First-principles data

CuCoPtS4 [#74], temperature: 300 K by r2SCAN → median free path (heat carriers) 170 nm, median speed (heat carriers) 2.9 km/s, median lifetime (heat carriers) 55 ps
Cu2MnTeO6 [#146] by r²SCAN+U (remark: has imaginary modes) → most imaginary phonon frequency -194 cm-1
Y2NiCu3Ga4 [P-4m2] by r2SCAN → superconducting gap 0.10 meV, London penetration depth 46 nm, coherence length 840 nm, Sommerfeld coefficient with phonon enhancement 17 mJ/(K² mol of formula units), states of both spins at Fermi level 0.49 per eV per atom, plasma energy 5.2 eV
Cu3VO6 [#36] by r2SCAN (remark: without LO-TO splitting) → highest zone-center phonon 940 cm-1